Calculated properties

We ran PBEsol on r²SCAN geometries on Rh_i in amorphous TiO2 (defect charge +2, E_F at mid-gap, mean over cells (lowest-energy site in each)) (remark: not checked against measurements; a learned potential made the glass) and found that its solution energy relative to bulk Rh is 0.51 eV and its formation energy with μ_Rh set to the energy of an isolated Rh atom is -6.16 eV.
When Zn_i in amorphous WSi2 (optimized from starting points in the largest free-volume pockets, avg. over sites) is calculated with RPBE on r²SCAN geometries (remark: not checked against measurements; a learned potential made the glass; the glass settled further at some sites), the solution energy relative to bulk Zn is 0.28 eV.
When an interstitial Y atom in a-SiO2 with an OH:Si ratio of 1:6 (total cell charge 0, mean over cells of the lowest-energy site) is calculated with r²SCAN+rVV10 on r²SCAN geometries (remark: not checked against measurements; the glass is a bond-switching model), the solution energy relative to bulk Y is -1.69 eV and the formation energy with μ_Y set to the energy of an isolated Y atom is -6.03 eV.
We ran optB86b-vdW on r²SCAN geometries on Ir_Si in trimolybdenum silicide (Pm-3n) (chemical-potential range limited by precipitation of the pure elements or by vacancies forming spontaneously, without other compounds as competing phases) (remark: not checked against measurements) and found that its solution energy of Ir under Mo-rich conditions, relative to bulk Ir is -0.21 eV and its solution energy of Ir under Si-rich conditions, relative to bulk Ir is 1.02 eV.
We ran RPBE on r²SCAN geometries on an extra B atom in amorphous W4N (relaxed from the largest voids, mean over sites) (remark: not checked against measurements; a learned potential made the glass) and found that its solution energy relative to bulk B is -0.03 eV.
When Ta_i in niobium diboride (P6/mmm) is calculated with r²SCAN (remark: not checked against measurements; the ideal crystal is unstable in this method), the solution energy of Ta relative to bulk Ta is 11.23 eV.
We ran r²SCAN on Ir_V in vanadium(III) nitride (P-6m2) (chemical-potential range limited by precipitation of the pure elements or by vacancies forming spontaneously, without other compounds as competing phases) (remark: not checked against measurements) and found that its solution energy of Ir under V-rich conditions, relative to bulk Ir is 5.35 eV and its solution energy of Ir under N-rich conditions, relative to bulk Ir is 2.64 eV.
We ran PBEsol on r²SCAN geometries on low-density a-SiO2 with one extra Rh atom (defect charge -1, E_F at mid-gap, mean over cells (lowest-energy site in each)) (remark: not checked against measurements; the glass is a bond-switching model) and found that its solution energy relative to bulk Rh is 5.34 eV and its formation energy with μ_Rh set to the energy of an isolated Rh atom is -1.33 eV.
We ran r²SCAN on Co_Zr in zirconium disilicide (Cmcm) (chemical-potential range limited by precipitation of the pure elements or by vacancies forming spontaneously, without other compounds as competing phases) (remark: not checked against measurements) and found that its solution energy of Co under Zr-rich conditions, relative to bulk Co is 2.80 eV and its solution energy of Co under Si-rich conditions, relative to bulk Co is 1.22 eV.
When Y_Au in gold (Fm-3m) is calculated with r²SCAN (remark: not checked against measurements), the solution energy of Y relative to bulk Y is -2.61 eV.
When the V_Si–H complex in cobalt monosilicide (P213) (H neighboring 3 Co, incl. Si vacancy formation, μ_H from H2(g), μ_Si from pure Si) is calculated with PBEsol on rescaled r²SCAN geometries (remark: not checked against measurements), the E_sol (no ZPE) is 2.40 eV and the solution energy with zero-point vibrational energy (ZPVE) evaluated at the r2SCAN level is 2.47 eV.
We ran HSE06 on r²SCAN geometries on the Ti interstitial defect in hydrogenated amorphous silicon nitride with excess Si (SiN:H, 13 at.% H) (defect charge +2, E_F at mid-gap, mean over cells (lowest-energy site in each)) (remark: not checked against measurements; the glass is a bond-switching model) and found that its formation energy with μ_Ti set to the energy of an isolated Ti atom is -2.89 eV.